An O atom (bonded to 2 In and 3 Zn; 2.71 Å from the defect) at an O vacancy holding one H (charge +1; as H on metal; the missing O was bonded to 1 In and 2 Zn; nearest metals Zn at 1.9 Å, Zn at 2.0 Å, In at 2.3 Å, Zn at 2.8 Å and Zn at 3.1 Å) in a-InGaZnO (In:Ga:Zn = 5:1:6) was studied in r2SCAN (remark: not checked against measurements; a learned potential made the glass; includes a lasting rearrangement of the glass; without the cell's charged background, about 0.2 eV higher per unit of positive charge; with the core hole its sign may differ), where its initial-state O 1s binding-energy shift (relative to its element's mean in the defect-free film) equals 0.22 eV and its initial-state O 1s binding-energy shift (relative to the same atom without the defect) equals 0.15 eV.

Within rev-vdW-DF2, the reaction MoH2* + H* → MoH* + H2* on Si-terminated Mo5Si3(110) (remark: a much lower path may exist) is found to have a Mo-H distance in the transition state (breaking bond) of 2.38 Å, a H-H distance in the transition state (forming bond) of 0.95 Å, a magnitude of the transition state's imaginary frequency (rigid slab) of 14 cm-1, a net Bader charge on the adsorbate in the transition state of -0.08 e and a zero-point correction to the forward barrier of 0.01 eV.